{"compound": "V₁₁Ru", "space_group": "C2/m", "system": "Hf on the vanadium site (Hf(V)) (site 3 of 5), substitution level 1/22", "method": "LDA", "density of states within about 0.4 eV of the Fermi level [states/eV per atom]": 1.315}